Simulation summary

Sc2Au2Zn3 in C2/m was studied in r²SCAN, where its energy of formation equals -0.58 eV per atom.